Calculated properties

[DD-RSH-CAM] ZnInGaO₄ (R3m), Fe_Ga defect (remark: this method missed its lab check): upper limit of the stable charge-state range = 1 e, lower end of the stable charge-state range = 0.00 e
[r2SCAN with HSE06 band edges] cubic Sc2O3 (Ia-3), interstitial Zn (remark: a lower state may be missing; a further charge may be stable): upper limit of the stable charge-state range = 2 e, lower end of the stable charge-state range = -2 e
[r2SCAN+rVV10 with HSE06 band edges] 2H-MoS2 (P63/mmc), interstitial W (remark: a lower state may be missing; a further charge may be stable): upper limit of the stable charge-state range = 3 e
[r2SCAN with HSE06 band edges] MgAl₂O₄ spinel, Fᵢ defect (remark: a lower state may be missing; a further charge may be stable): upper limit of the stable charge-state range = 1 e, lower end of the stable charge-state range = -1 e